DFT results

We ran r2SCAN+rVV10 on r2SCAN geometries on decohesion at a (111) layer of fluorine atoms substituting for silicon in cubic CoSi2 (Fm-3m, no. 225) (fluorite-type structure, 2.05 F per nm² or 1 per 4 primitive cells of the plane, neutral cell, cut between atomic planes 1.53 Å apart, with Si outermost on both sides) (remark: not checked against measurements) and found that its change in the rigid work of separation per F atom (from the pure crystal's) is -1.79 eV, its peak traction (in rigid separation, estimated at r2SCAN's peak opening) is 26.7 GPa and its relative change in the peak traction (from the pure crystal's, estimated at r2SCAN's peak opening) is -16.1 %.

We ran HSE06 on interstitial H near the interface of nitrided SiO2 on Si(110) (5.1 Å into the amorphous SiO2 from interface 2, bonded to 1 O at charge +1, bonded to 1 Si at charge -1, Fermi level at the VBM of Si, against H2 molecules) (remark: one site in one model; not checked against measurements) and found that its formation energy (charge 0) is 2.30 eV.